First-principles data

HfNi₂Al₅ (space group I4/mmm) by the bands' velocities (r²SCAN, with PBEsol's spin-orbit correction) -> r2SCAN plasma frequency 4.27 eV
Ta₃Te₂ (space group I4/mmm) by the bands' velocities (r²SCAN, with PBEsol's spin-orbit correction) -> r2SCAN plasma frequency 3.90 eV
Sr₃In₁₁ (space group Immm) by DFT-r2SCAN -> r2SCAN plasma frequency 4.32 eV, line resistivity at 8 nm linewidth and 300 K (square cross-section, r2SCAN) 56.8 uOhm cm, phonon-limited resistivity at 77 K from the Ziman formula (r2SCAN) 8.64 uOhm cm, r2SCAN Drude scattering time τ at 300 K 6.9 fs, temperature coefficient of the phonon-limited resistivity at 300 K in r2SCAN 0.340 % per K, r2SCAN electrical resistivity anisotropy ratio (max/min) 1.29
Ta₆Si₅ (space group Ibam) by DFT-r2SCAN -> r2SCAN plasma frequency 2.70 eV, line resistivity at 8 nm linewidth and 300 K (square cross-section, r2SCAN) 83.1 uOhm cm, phonon-limited resistivity at 77 K from the Ziman formula (r2SCAN) 16.59 uOhm cm, r2SCAN Drude scattering time τ at 300 K 6.9 fs, phonon-limited temperature coefficient of resistivity α (300 K) 0.363 % per K, r2SCAN electrical resistivity anisotropy ratio (max/min) 2.25
Rh4Sn3As (space group R3), spin-orbit: if heavy by the bands' velocities (r²SCAN, with PBEsol's spin-orbit correction) -> r2SCAN plasma frequency 3.01 eV
TaRu7 (space group P-6m2) by the bands' velocities (r²SCAN, with PBEsol's spin-orbit correction) -> r2SCAN plasma frequency 5.70 eV
TmZnGe (space group P6₃/mmc) by DFT-r2SCAN -> r2SCAN plasma frequency 2.79 eV, line resistivity at 8 nm linewidth and 300 K (square cross-section, r2SCAN) 53.7 uOhm cm, phonon-limited resistivity at 77 K from the Ziman formula (r2SCAN) 4.64 uOhm cm, r2SCAN Drude scattering time τ at 300 K 23.6 fs, phonon-limited temperature coefficient of resistivity α (300 K) 0.355 % per K, r2SCAN electrical resistivity anisotropy ratio (max/min) 2.21
Sc₃Hf₄N₈ (space group C2/m) by DFT-r2SCAN -> r2SCAN plasma frequency 3.91 eV, line resistivity at 8 nm linewidth and 300 K (square cross-section, r2SCAN) 38.1 uOhm cm, phonon-limited resistivity at 77 K from the Ziman formula (r2SCAN) 1.74 uOhm cm, r2SCAN Drude scattering time τ at 300 K 14.8 fs, phonon-limited temperature coefficient of resistivity α (300 K) 0.475 % per K, r2SCAN electrical resistivity anisotropy ratio (max/min) 1.05
Sc₅HfN₅ (space group C2/m) by DFT-r2SCAN -> r2SCAN plasma frequency 3.82 eV, line resistivity at 8 nm linewidth and 300 K (square cross-section, r2SCAN) 34.3 uOhm cm, phonon-limited resistivity at 77 K from the Ziman formula (r2SCAN) 0.89 uOhm cm, r2SCAN Drude scattering time τ at 300 K 16.8 fs, temperature coefficient of the phonon-limited resistivity at 300 K in r2SCAN 0.499 % per K, r2SCAN electrical resistivity anisotropy ratio (max/min) 1.27
DyIr₂Si₂ (space group P4/nmm) by DFT-r2SCAN -> r2SCAN plasma frequency 4.19 eV, line resistivity at 8 nm linewidth and 300 K (square cross-section, r2SCAN) 43.1 uOhm cm, phonon-limited resistivity at 77 K from the Ziman formula (r2SCAN) 7.60 uOhm cm, r2SCAN Drude scattering time τ at 300 K 6.7 fs, temperature coefficient of the phonon-limited resistivity at 300 K in r2SCAN 0.362 % per K, r2SCAN electrical resistivity anisotropy ratio (max/min) 3.75
Sm2NiAs2 (space group P63/mmc) by DFT-r2SCAN -> r2SCAN plasma frequency 2.08 eV, line resistivity at 8 nm linewidth and 300 K (square cross-section, r2SCAN) 90.5 uOhm cm, electron-phonon resistivity at 77 K in the Ziman approximation 10.14 uOhm cm, r2SCAN Drude scattering time τ at 300 K 19.2 fs, temperature coefficient of the phonon-limited resistivity at 300 K in r2SCAN 0.356 % per K, r2SCAN electrical resistivity anisotropy ratio (max/min) 2.13
TaNb₂C₂ (space group C2/c), spin-orbit: if heavy by the bands' velocities (r²SCAN, with PBEsol's spin-orbit correction) -> r2SCAN plasma frequency 4.17 eV
Heusler Cu₂HfAl (space group Fm-3m) by the bands' velocities (r²SCAN, with PBEsol's spin-orbit correction) -> r2SCAN plasma frequency 5.81 eV
NiAuBi₂ (space group P-3m1) by the bands' velocities (r²SCAN, with PBEsol's spin-orbit correction) -> r2SCAN plasma frequency 4.97 eV
TaV2C (space group Cmcm) by DFT-r2SCAN -> r2SCAN plasma frequency 4.06 eV, line resistivity at 8 nm linewidth and 300 K (square cross-section, r2SCAN) 30.9 uOhm cm, phonon-limited resistivity at 77 K from the Ziman formula (r2SCAN) 1.23 uOhm cm, electron mean free time in the Drude model at 300 K 20.7 fs, temperature coefficient of the phonon-limited resistivity at 300 K in r2SCAN 0.427 % per K, r2SCAN electrical resistivity anisotropy ratio (max/min) 1.12
CaPtIn₂ (space group Cmcm) by the bands' velocities (r²SCAN, with PBEsol's spin-orbit correction) -> r2SCAN plasma frequency 4.55 eV